Simulation summary

At the r2SCAN molecular dynamics level, the recoil ejection of H from the surface of aminated monoclinic HfO₂(001) with 3.8 bridging NH₂ and 3.8 bridging OH per nm² (one trajectory with 6.002 eV imparted along the outward normal to H lying 1.39 Å below the uppermost atom and held to the surface by 1 H-O bond, 1.06 nm² surface cell at 0 K) shows a potential energy change at 1.63 fs of 1.06 eV, a potential energy change at 3.59 fs of 3.20 eV, a potential energy change at 6.4 fs of 4.73 eV, a potential energy change at 13.51 fs of 5.25 eV, a potential energy change at 23.12 fs of 5.26 eV and a potential energy change at 32.08 fs of 5.24 eV.